{"compound": "monoclinic InGaZnO₄ (indium gallium zinc oxide)", "space_group": "P2/m, no. 10", "system": "pair made of the Zn vacancy and the O vacancy, ordered-cation model, O site with local environment Ga×2, Zn×2, mean 1.99 Å, N↑ − N↓ equivalent to 1 μB at q = +1 and 0 μB at q = 0", "method": "DD-r2SCAN", "remark": "one charge is never the lowest (negative U); such values missed their lab check", "vertical emission energy if radiative (electron capture at charge +1) [eV]": 1.66, "vertical photoionization energy (electron release from charge 0) [eV]": 3.88, "vertical emission energy if radiative (hole capture at charge 0) [eV]": 0.20, "vertical photoionization energy (hole release from charge +1) [eV]": 2.42}
{"compound": "amorphous SiO2", "system": "one NH3 molecule, at one cell's bottleneck, in a ring of 12 Si and 12 O atoms, centred 2.2 Å from the nearest atom of the undisturbed glass, closest contact H to O 2.10 Å, at the transition state", "method": "r2SCAN+rVV10", "remark": "a learned potential made the glass; a lower path may be missing", "harmonic wavenumber of the guest with the glass held still (highest mode) [cm-1]": 3690, "harmonic wavenumber of the guest with the glass held still (2nd highest mode) [cm-1]": 3620, "harmonic wavenumber of the guest with the glass held still (3rd highest mode) [cm-1]": 3510, "harmonic wavenumber of the guest with the glass held still (4th highest mode) [cm-1]": 1660, "harmonic wavenumber of the guest with the glass held still (5th highest mode) [cm-1]": 1640, "harmonic wavenumber of the guest with the glass held still (6th highest mode) [cm-1]": 1100}